Relaxed structures from a DFT study of interstitial Ru at the 30° Shockley partial in Si (Fd-3m)

They can include metastable forms and reference structures, such as a clean host or a free molecule. Learned potentials proposed many of the starting structures, and made any amorphous part.

The defect in the dipole's cell (RuSi576, charge -2), relaxed in r2SCAN:
577
Lattice="20.5541 -18.8822 0.9265 19.5229 18.8822 -0.7957 0 0 15.3992" pbc="T T T"
Si 11.99 9.02 -0.331
Si 27.567 9.825 -0.26
Si 16.502 5.884 -0.158
Si 25.386 6.669 -0.173
Si 25.362 9.019 -0.182
Si 14.238 9.782 -0.23
Si 14.265 12.137 -0.21
Si 21.024 2.74 -0.05
Si 16.554 3.53 -0.09
Si 23.233 3.528 -0.073
Si 23.176 5.881 -0.126
Si 18.728 6.666 -0.127
Si 18.705 9.022 -0.143
Si 20.929 9.807 -0.135
Si 20.933 12.165 -0.105
Si 23.154 12.949 -0.13
Si 16.494 12.953 -0.123
Si 23.188 15.306 -0.063
Si 16.539 15.313 -0.039
Si 18.787 16.105 -0.019
Si 12.38 -0.409 0.14
Si 14.553 0.389 0.065
Si 21.124 0.386 0.057
Si 25.754 -2.751 0.237
Si 12.42 -2.776 0.267
Si 10.285 -6.03 0.441
Si 10.281 -3.722 0.44
Si 30.235 -3.485 0.357
Si 30.299 -5.865 0.482
Si 8.046 -6.725 0.559
Si 5.873 -2.774 0.674
Si 32.473 -2.818 0.699
Si 5.948 -0.393 0.852
Si 3.783 0.404 0.946
Si 39.536 -0.409 1.073
Si 37.344 0.391 1.155
Si 4.059 2.759 1.167
Si 6.326 3.524 1.244
Si 6.371 5.886 1.317
Si 32.882 -0.552 1.394
Si 33.108 3.648 1.436
Si 33.126 5.978 1.484
Si 8.619 6.636 1.513
Si 28.705 6.717 1.615
Si 28.688 9.055 1.636
Si 10.86 9.821 1.565
Si 9.184 -0.622 1.72
Si 10.95 2.694 1.678
Si 30.93 2.837 1.671
Si 13.137 5.878 1.673
Si 26.51 5.893 1.739
Si 15.356 9.026 1.724
Si 24.359 2.742 1.85
Si 13.175 3.516 1.757
Si 26.559 3.539 1.79
Si 19.845 5.879 1.807
Si 15.37 6.665 1.751
Si 22.063 6.663 1.799
Si 22.037 9.017 1.787
Si 17.588 9.811 1.778
Si 24.253 9.799 1.752
Si 24.25 12.149 1.777
Si 17.6 12.17 1.808
Si 19.83 12.957 1.829
Si 28.871 -0.375 1.945
Si 24.488 0.387 1.935
Si 17.684 2.742 1.858
Si 19.902 3.525 1.864
Si 19.877 15.316 1.902
Si 22.104 16.105 1.885
Si 15.599 -0.399 2.039
Si 22.281 -0.4 1.971
Si 11.246 0.369 2.037
Si 17.806 0.39 2
Si 17.963 -16.119 2.11
Si 20.184 -15.317 2.088
Si 20.18 -3.533 2.108
Si 15.725 -2.752 2.127
Si 22.397 -2.752 2.11
Si 20.241 -12.958 2.158
Si 22.469 -12.177 2.169
Si 15.824 -12.147 2.214
Si 15.823 -9.8 2.235
Si 22.488 -9.817 2.196
Si 18.04 -9.019 2.195
Si 24.719 -9.04 2.239
Si 18.017 -6.668 2.179
Si 24.711 -6.678 2.215
Si 13.569 -5.902 2.246
Si 20.235 -5.887 2.166
Si 13.526 -3.549 2.193
Si 26.901 -3.525 2.201
Si 26.941 -5.892 2.288
Si 9.166 -2.881 2.331
Si 29.121 -2.711 2.26
Si 30.972 0.567 2.276
Si 29.191 -9.869 2.393
Si 11.386 -9.058 2.356
Si 11.373 -6.721 2.376
Si 31.439 -6.687 2.441
Si 6.939 -5.956 2.503
Si 6.958 -3.617 2.549
Si 33.703 -5.991 2.634
Si 33.542 -3.714 2.564
Si 7.254 0.365 2.7
Si 36.017 -2.818 2.822
Si 2.709 -0.407 2.864
Si 0.518 0.395 2.919
Si 36.304 -0.387 3.085
Ru 34.129 -1.527 3.247
Si 34.191 0.737 3.246
Si 7.475 2.705 3.152
Si 34.215 3.002 3.366
Si 32.026 6.729 3.441
Si 9.747 3.432 3.534
Si 29.807 3.705 3.547
Si 9.753 5.823 3.473
Si 29.792 6.017 3.548
Si 11.992 9.028 3.52
Si 11.989 6.649 3.571
Si 14.234 9.814 3.64
Si 27.583 9.81 3.589
Si 14.319 2.736 3.724
Si 27.666 2.762 3.715
Si 16.497 5.881 3.693
Si 23.186 5.881 3.721
Si 18.723 6.666 3.723
Si 25.398 6.672 3.673
Si 18.704 9.023 3.706
Si 25.369 9.023 3.666
Si 20.929 9.809 3.714
Si 14.263 12.178 3.672
Si 20.939 12.167 3.742
Si 16.505 12.951 3.746
Si 23.163 12.951 3.718
Si 27.719 0.395 3.836
Si 21.033 2.741 3.797
Si 16.547 3.524 3.762
Si 23.242 3.526 3.773
Si 16.562 15.308 3.808
Si 23.21 15.31 3.782
Si 18.791 16.111 3.849
Si 18.962 -0.395 3.915
Si 25.541 -0.396 3.906
Si 14.44 0.387 3.946
Si 21.167 0.388 3.894
Si 21.27 -16.117 4.005
Si 23.512 -15.323 4.025
Si 19.058 -2.749 4.022
Si 12.227 -0.427 4.047
Si 16.933 -15.251 4.064
Si 23.575 -12.963 4.097
Si 16.942 -12.911 4.125
Si 19.156 -12.141 4.093
Si 19.157 -9.793 4.118
Si 21.379 -9.02 4.118
Si 21.358 -6.666 4.1
Si 16.903 -5.888 4.106
Si 23.582 -5.892 4.124
Si 16.849 -3.537 4.051
Si 23.53 -3.536 4.057
Si 12.413 -2.773 4.124
Si 25.749 -2.745 4.092
Si 25.816 -12.189 4.159
Si 25.844 -9.822 4.178
Si 14.713 -9.023 4.171
Si 14.693 -6.675 4.159
Si 28.101 -6.662 4.236
Si 30.35 -3.446 4.241
Si 12.506 -9.824 4.254
Si 28.082 -9.041 4.289
Si 10.242 -5.91 4.297
Si 30.334 -5.833 4.324
Si 10.222 -3.55 4.303
Si 8.044 -6.726 4.411
Si 5.914 -2.792 4.516
Si 32.615 -2.774 4.587
Si 6.129 -0.43 4.639
Si 3.921 0.39 4.749
Si 30.985 0.597 4.734
Si 39.493 -0.402 4.973
Si 37.31 0.429 5.031
Si 4.081 2.755 5.005
Si 33.041 -0.362 5.092
Si 6.344 3.52 5.077
Si 6.386 5.888 5.158
Si 33.116 3.685 5.328
Si 30.94 2.856 5.382
Si 33.13 6.006 5.365
Si 8.632 6.648 5.358
Si 10.877 9.85 5.415
Si 10.923 2.68 5.543
Si 13.129 5.867 5.527
Si 28.703 6.718 5.512
Si 28.689 9.056 5.51
Si 13.16 3.5 5.612
Si 26.553 3.543 5.638
Si 26.505 5.896 5.596
Si 15.364 6.657 5.603
Si 22.065 6.663 5.645
Si 15.356 9.019 5.574
Si 22.037 9.016 5.634
Si 17.591 9.799 5.633
Si 24.253 9.797 5.601
Si 24.247 12.146 5.631
Si 29.009 -0.35 5.692
Si 17.689 2.743 5.703
Si 24.354 2.743 5.708
Si 19.905 3.527 5.71
Si 19.847 5.881 5.654
Si 17.61 12.156 5.66
Si 19.838 12.955 5.677
Si 19.9 15.315 5.747
Si 22.127 16.106 5.733
Si 15.634 -0.4 5.843
Si 17.831 0.391 5.819
Si 24.454 0.389 5.827
Si 20.188 -15.305 5.947
Si 22.256 -0.4 5.85
Si 17.963 -16.09 5.984
Si 20.243 -12.949 6.011
Si 22.47 -12.167 6.024
Si 22.492 -9.808 6.047
Si 18.042 -9.014 6.049
Si 18.016 -6.664 6.035
Si 20.234 -5.886 6.019
Si 13.532 -3.554 6.041
Si 20.178 -3.533 5.96
Si 26.922 -3.507 6.05
Si 15.729 -2.753 5.967
Si 22.393 -2.753 5.962
Si 11.089 0.349 5.987
Si 15.83 -12.134 6.067
Si 15.825 -9.791 6.09
Si 24.724 -9.03 6.091
Si 24.722 -6.667 6.063
Si 13.574 -5.905 6.089
Si 26.955 -5.876 6.13
Si 29.157 -2.689 6.096
Si 29.205 -9.851 6.24
Si 11.386 -9.06 6.184
Si 11.376 -6.725 6.178
Si 31.449 -6.65 6.292
Si 9.141 -2.872 6.309
Si 6.934 -5.959 6.358
Si 6.941 -3.622 6.428
Si 33.692 -5.886 6.504
Si 33.703 -3.514 6.545
Si 35.97 -2.754 6.638
Si 2.783 -0.406 6.666
Si 0.592 0.397 6.73
Si 7.089 0.393 6.654
Si 36.15 -0.388 6.925
Si 9.141 -0.619 6.963
Si 7.447 2.724 7.022
Si 33.954 0.46 7.072
Si 34.175 2.812 7.204
Si 9.747 5.831 7.325
Si 32.022 6.75 7.306
Si 9.732 3.442 7.389
Si 29.862 3.544 7.386
Si 29.834 5.906 7.397
Si 11.986 6.651 7.421
Si 11.994 9.031 7.367
Si 27.568 9.823 7.439
Si 16.504 5.882 7.541
Si 25.387 6.669 7.525
Si 25.363 9.018 7.516
Si 14.236 9.809 7.486
Si 14.256 12.177 7.498
Si 27.859 0.416 7.627
Si 14.334 2.734 7.57
Si 21.024 2.74 7.648
Si 27.669 2.763 7.559
Si 16.555 3.528 7.609
Si 23.233 3.528 7.624
Si 23.176 5.881 7.573
Si 18.73 6.662 7.575
Si 18.708 9.018 7.56
Si 20.93 9.806 7.564
Si 20.937 12.164 7.594
Si 23.157 12.948 7.571
Si 16.496 12.962 7.575
Si 16.538 15.327 7.63
Si 23.196 15.305 7.641
Si 25.645 -0.394 7.728
Si 18.789 16.107 7.679
Si 21.291 -16.114 7.848
Si 12.381 -0.41 7.839
Si 18.918 -0.399 7.776
Si 14.554 0.388 7.765
Si 21.123 0.386 7.754
Si 16.871 -15.286 7.921
Si 23.53 -15.322 7.867
Si 23.584 -12.962 7.942
Si 19.137 -12.161 7.945
Si 21.359 -6.67 7.949
Si 16.839 -3.534 7.902
Si 23.532 -3.532 7.905
Si 19.047 -2.751 7.872
Si 25.757 -2.746 7.935
Si 16.915 -12.937 7.98
Si 25.826 -12.191 8.004
Si 19.15 -9.806 7.969
Si 25.849 -9.821 8.025
Si 14.706 -9.023 8.026
Si 21.373 -9.026 7.969
Si 14.681 -6.676 8.014
Si 16.893 -5.886 7.958
Si 23.585 -5.89 7.972
Si 12.421 -2.777 7.966
Si 12.487 -9.794 8.116
Si 28.087 -9.036 8.138
Si 28.094 -6.654 8.087
Si 10.286 -6.032 8.142
Si 10.283 -3.724 8.139
Si 30.332 -3.433 8.108
Si 30.33 -5.827 8.181
Si 8.047 -6.727 8.259
Si 5.878 -2.775 8.377
Si 32.606 -2.705 8.489
Si 5.954 -0.393 8.555
Si 3.791 0.407 8.648
Si 39.547 -0.406 8.772
Si 37.353 0.393 8.82
Si 4.064 2.763 8.867
Si 6.332 3.53 8.944
Si 32.837 -0.37 9
Si 6.378 5.895 9.017
Si 33.121 3.62 9.164
Si 33.131 5.958 9.203
Si 8.627 6.649 9.212
Si 28.703 6.717 9.318
Si 28.687 9.056 9.339
Si 10.878 9.843 9.265
Si 9.187 -0.622 9.418
Si 10.951 2.694 9.377
Si 30.914 2.871 9.362
Si 13.139 5.878 9.371
Si 26.507 5.896 9.44
Si 15.372 6.661 9.449
Si 15.359 9.021 9.421
Si 24.355 2.744 9.55
Si 13.176 3.515 9.456
Si 26.554 3.543 9.487
Si 19.847 5.875 9.507
Si 22.064 6.662 9.499
Si 22.038 9.015 9.486
Si 17.588 9.812 9.476
Si 24.255 9.798 9.452
Si 24.253 12.147 9.477
Si 17.599 12.175 9.505
Si 19.831 12.954 9.527
Si 28.839 -0.375 9.639
Si 24.481 0.389 9.632
Si 17.686 2.738 9.556
Si 19.903 3.522 9.565
Si 19.874 15.313 9.6
Si 22.104 16.105 9.586
Si 15.6 -0.4 9.739
Si 22.275 -0.4 9.671
Si 11.248 0.368 9.736
Si 17.807 0.388 9.699
Si 17.963 -16.117 9.809
Si 20.188 -15.32 9.788
Si 20.172 -3.535 9.805
Si 15.725 -2.752 9.827
Si 22.386 -2.753 9.804
Si 20.239 -12.962 9.857
Si 22.469 -12.178 9.87
Si 15.821 -12.148 9.921
Si 15.82 -9.801 9.94
Si 22.487 -9.818 9.896
Si 18.037 -9.022 9.897
Si 24.72 -9.039 9.938
Si 18.015 -6.67 9.88
Si 24.71 -6.677 9.913
Si 13.568 -5.9 9.948
Si 20.232 -5.889 9.865
Si 13.526 -3.549 9.894
Si 26.902 -3.525 9.899
Si 26.941 -5.889 9.985
Si 9.17 -2.88 10.031
Si 29.129 -2.707 9.97
Si 30.904 0.609 9.976
Si 29.203 -9.85 10.091
Si 11.383 -9.052 10.067
Si 11.371 -6.716 10.082
Si 31.451 -6.655 10.142
Si 6.942 -5.957 10.204
Si 33.701 -5.902 10.341
Si 6.964 -3.618 10.25
Si 33.734 -3.532 10.399
Si 7.259 0.365 10.401
Si 36.007 -2.774 10.507
Si 2.712 -0.407 10.564
Si 0.52 0.395 10.62
Si 36.287 -0.418 10.748
Si 34.117 0.371 10.869
Si 7.477 2.705 10.851
Si 34.197 2.756 11.037
Si 32.03 6.718 11.148
Si 9.748 3.432 11.233
Si 9.754 5.823 11.171
Si 11.993 9.025 11.218
Si 29.801 3.71 11.255
Si 29.79 6.02 11.254
Si 11.99 6.646 11.268
Si 14.234 9.803 11.331
Si 27.582 9.81 11.291
Si 14.32 2.735 11.422
Si 27.657 2.768 11.414
Si 16.5 5.872 11.388
Si 23.185 5.88 11.422
Si 18.724 6.663 11.421
Si 25.396 6.673 11.374
Si 18.705 9.021 11.403
Si 25.368 9.023 11.367
Si 20.93 9.807 11.412
Si 14.249 12.17 11.352
Si 20.94 12.165 11.44
Si 16.489 12.954 11.437
Si 23.164 12.95 11.417
Si 27.699 0.401 11.534
Si 21.033 2.739 11.499
Si 16.549 3.518 11.459
Si 23.242 3.526 11.474
Si 16.528 15.317 11.521
Si 23.212 15.309 11.48
Si 18.775 16.103 11.544
Si 18.961 -0.397 11.616
Si 25.525 -0.4 11.605
Si 14.441 0.386 11.646
Si 21.166 0.386 11.596
Si 21.272 -16.118 11.706
Si 23.514 -15.324 11.726
Si 23.51 -3.544 11.748
Si 19.055 -2.75 11.723
Si 12.227 -0.427 11.747
Si 16.881 -15.32 11.761
Si 16.915 -12.962 11.823
Si 23.574 -12.965 11.797
Si 19.134 -12.174 11.792
Si 19.143 -9.817 11.817
Si 21.366 -9.035 11.817
Si 21.348 -6.678 11.799
Si 16.902 -5.89 11.807
Si 23.572 -5.9 11.822
Si 16.848 -3.538 11.752
Si 12.415 -2.771 11.825
Si 25.724 -2.751 11.778
Si 25.816 -12.189 11.859
Si 25.843 -9.822 11.877
Si 14.711 -9.023 11.874
Si 14.691 -6.675 11.861
Si 28.09 -6.662 11.937
Si 12.507 -9.831 11.959
Si 28.083 -9.042 11.989
Si 10.239 -5.904 11.999
Si 30.329 -5.844 12.031
Si 10.223 -3.545 12.004
Si 30.336 -3.455 11.959
Si 8.044 -6.725 12.112
Si 5.916 -2.793 12.214
Si 32.626 -2.743 12.323
Si 6.13 -0.431 12.337
Si 3.922 0.388 12.448
Si 30.943 0.595 12.431
Si 39.486 -0.409 12.666
Si 37.29 0.385 12.742
Si 4.08 2.752 12.706
Si 32.992 -0.421 12.778
Si 6.343 3.517 12.777
Si 6.383 5.884 12.857
Si 33.142 3.592 12.995
Si 33.141 5.937 13.046
Si 30.936 2.85 13.087
Si 8.629 6.641 13.057
Si 10.873 9.834 13.115
Si 10.922 2.679 13.242
Si 13.128 5.864 13.225
Si 28.702 6.717 13.217
Si 28.688 9.056 13.212
Si 13.16 3.498 13.31
Si 26.552 3.544 13.343
Si 26.503 5.897 13.298
Si 15.367 6.646 13.294
Si 22.064 6.663 13.345
Si 15.36 9.003 13.263
Si 22.036 9.016 13.334
Si 17.589 9.8 13.324
Si 24.251 9.797 13.301
Si 24.246 12.146 13.331
Si 28.978 -0.362 13.387
Si 17.689 2.742 13.404
Si 24.353 2.743 13.409
Si 19.905 3.526 13.41
Si 19.847 5.88 13.353
Si 17.605 12.16 13.356
Si 19.835 12.951 13.373
Si 19.889 15.31 13.447
Si 22.118 16.105 13.423
Si 15.634 -0.399 13.544
Si 17.832 0.391 13.521
Si 24.453 0.389 13.532
Si 20.175 -15.324 13.646
Si 22.254 -0.403 13.552
Si 17.947 -16.125 13.674
Si 20.231 -12.966 13.71
Si 22.46 -12.178 13.722
Si 22.483 -9.819 13.746
Si 18.037 -9.025 13.747
Si 18.013 -6.672 13.734
Si 20.23 -5.891 13.719
Si 13.533 -3.552 13.743
Si 20.174 -3.537 13.66
Si 26.879 -3.521 13.728
Si 15.731 -2.752 13.669
Si 22.389 -2.756 13.662
Si 11.088 0.349 13.687
Si 15.824 -12.156 13.762
Si 15.821 -9.806 13.787
Si 24.715 -9.04 13.789
Si 24.708 -6.677 13.761
Si 13.574 -5.903 13.789
Si 26.939 -5.889 13.83
Si 29.097 -2.704 13.781
Si 29.199 -9.859 13.941
Si 11.384 -9.055 13.88
Si 11.375 -6.721 13.876
Si 31.439 -6.668 13.998
Si 9.14 -2.87 14.01
Si 6.933 -5.958 14.058
Si 6.94 -3.621 14.127
Si 33.691 -5.926 14.196
Si 33.71 -3.564 14.25
Si 35.966 -2.769 14.383
Si 2.774 -0.407 14.359
Si 0.581 0.393 14.432
Si 7.088 0.392 14.353
Si 9.139 -0.618 14.664
Si 36.139 -0.405 14.658
Si 7.445 2.722 14.721
Si 33.917 0.359 14.842
Si 34.157 2.738 14.911
Si 9.744 5.825 15.025
Si 32.026 6.736 14.977
Si 9.73 3.439 15.089
Si 29.871 3.532 15.101
Si 29.837 5.897 15.097
Si 11.983 6.644 15.119
Si 27.869 0.413 15.343
Si 14.333 2.736 15.27
Si 27.674 2.76 15.26
Si 25.651 -0.398 15.429
Si 21.284 -16.12 15.549
Si 18.919 -0.398 15.477
Si 16.851 -15.326 15.619
Si 23.523 -15.329 15.565
Si 23.577 -12.97 15.64
Si 19.126 -12.177 15.644
Si 21.355 -6.675 15.649
Si 16.841 -3.535 15.603
Si 23.53 -3.536 15.602
Si 19.05 -2.75 15.574
Si 16.903 -12.966 15.674
Si 25.818 -12.202 15.702
Si 19.144 -9.818 15.667
Si 25.838 -9.835 15.724
Si 14.707 -9.026 15.72
Si 21.368 -9.033 15.668
Si 14.682 -6.678 15.711
Si 16.893 -5.888 15.657
Si 23.581 -5.895 15.673
Si 12.49 -9.804 15.798
Si 28.072 -9.057 15.838
Si 28.073 -6.682 15.786
